DFT results

At the r2SCAN level, chalcopyrite BeGeP2 shows a computed bandgap of 1.14 eV.

At the DD-r2SCANH with spin-orbit coupling level, BaBe(PO4)F (Cc, monoclinic) shows a computed bandgap of 10.41 eV.

At the r2SCAN+D4 level, copper monobromide (R3m, rhombohedral) shows a computed bandgap of 0.99 eV. Experimentally, CuBr (cubic, F-43m) has a band gap of 2.94 eV (293 K).

According to HSE06, Y3O4Cl (Cmcm, orthorhombic) has a computed bandgap of 5.70 eV.